| compound | space group | system | theory | remark | result |
|---|---|---|---|---|---|
| tricesium monoxide (Cs<sub>3</sub>O) | P6<sub>3</sub>/mcm, No. 193 | (21-32) surface plane | r²SCAN+rVV10 | - | workfunction 1.7 eV |
| PRhSe | P2<sub>1</sub>3, No. 198 | - | r²SCAN+rVV10 | - | formation enthalpy -0.8 eV atom⁻¹ |
| ordered LaI<sub>1.5</sub>Cl<sub>1.5</sub> | P-6, No. 174 | - | r2SCAN | - | G-modulus 15 GPa; tensile modulus 39 GPa |
| cerium(IV) germanate (CeGeO<sub>4</sub>) | I4<sub>1</sub>/amd, No. 141 | - | r2SCAN | - | average volume per atom 14 A^3/atom |
| GaPSZn | Pmn2<sub>1</sub>, No. 31 | - | HSE06 | - | calculated direct band gap 2.85 eV |
| FeRu<sub>2</sub>Sn | Fm-3m, No. 225 | - | Meep, on r²SCAN | - | wire-grid polarizer extinction ratio at 248 nm 23.3 dB; transmission of the wire grid at 248 nm 44 % |
| potassium pentafluoroaluminate (K<sub>2</sub>AlF<sub>5</sub>) | P4/mmm, No. 123 | - | r²SCAN+rVV10 | - | formation enthalpy -3.6 eV atom⁻¹ |
| AlNi<sub>2</sub>Ta | Fm-3m, No. 225 | - | r²SCAN, from the optical spectrum | - | ω<sub>p</sub>,intra 4.21 eV |
| N<sub>2</sub>SrTi | P4/nmm, No. 129 | (001) surface plane | r2SCAN | - | surface energy γ 0.8 J/m2 |
| Mg4Al6O13 | I-43m | - | r²SCAN+rVV10 | - | formation enthalpy -3.1 eV atom⁻¹ |
| lithium thiogallate (LiGaS<sub>2</sub>) | Pna2<sub>1</sub>, No. 33 | - | G0W0 from r²SCAN | - | offset of the lowest direct bandgap above the fundamental bandgap in one-shot GW before excitonic corrections 0.00 eV |
| zinc polonide (ZnPo) | F-43m, No. 216 | - | HSEsol | without spin-orbit coupling | calculated band gap E<sub>g</sub> 0.5 eV |
| InLa<sub>3</sub>Te<sub>6</sub> | P2<sub>1</sub>2<sub>1</sub>2, No. 18 | - | r²SCAN, of the electrons alone, at long wavelengths | - | real part of the refractive index 3.328; optical birefringence 0.229 |
| Cd<sub>2</sub>Na<sub>13</sub> | P-1, No. 2 | (001) surface plane | r²SCAN+rVV10 | - | surface energy γ 0.3 J/m2 |
| magnesium antimonate (MgSb<sub>2</sub>O<sub>6</sub>) | P4<sub>2</sub>/mnm, No. 136 | temperature: 300, grain: 50, mass of: Mg, mass: 65.4 | Boltzmann equation in r²SCAN, with Mg's mass set to 65.4 | - | off-diagonal share of the phonon thermal conductivity at room temperature from r2SCAN Boltzmann transport with one atomic species assigned a different mass 1.05 %; four-phonon contribution to the total scattering rate of heat-carrying phonons at room temperature with one element's mass modified (BTE, r2SCAN) 3.1 %; phonon mean free path at 50% cumulative lattice thermal conductivity at room temperature (BTE, r2SCAN, one element's mass changed) 102.7 nm; r2SCAN phonon thermal conductivity in the a direction at room temperature from Boltzmann transport theory with one element's mass artificially altered 29.38 W/m-K; κ<sub>L</sub> along b at room temperature (r2SCAN, phonon BTE, modified mass for one element) 29.38 W/m-K; lattice thermal conductivity along the c axis at room temperature (BTE, r2SCAN, one element's mass modified) 34.86 W/m-K |
| GdSnTe | P4/nmm | - | r²SCAN+rVV10 | - | G-modulus 34 GPa; tensile modulus 86 GPa |